Calculated properties

Na2AgCl3 (sodium silver chloride) in #71, (100) surface, 7.9 Å thick film by HSEsol -> IP 6.58 eV
Mn6Ge2P in P-62m, (10-10) surface, 16.4 Å film by r2SCAN -> electron work function 4.28 eV
BeS3SeZn3 in #160 by GLLB-SC -> direction-averaged hole mass mh (harmonic mean) 0.501 mₑ
CuTa2O6 (copper tantalum oxide) in #2, (100) surface, 7.3 Å thick film by HSEsol (remark: not the ground state) -> magnetic moment per atom 0.11 μB per atom